hydroxylated m-HfO2(-111) slab with 2.3 singly coordinated and 2.3 bridge-bonded OH groups per nm² of surface, surface Hf atom (bonded to 6 O, and to Cl of the adsorbate; 1.9 Å below the adsorbate-free surface's top heavy atom; one of 2 alike) beside intact adsorbed MoOCl4, adsorption density 0.76 nm⁻²
functional: HSE06 ΔSCF on r2SCAN+rVV10 geometries
remark: its lab check passed, but had no case like this; partly dissociated, with a bond stretched by over 18%; its calibration, in a metal, may not carry over; a bond of the surface opens; less sure for a transition metal in a compound
Hf 4f7/2 binding energy (referenced to the vacuum level of the adsorbate-free surface, calibrated to one measured line): 21.25 eV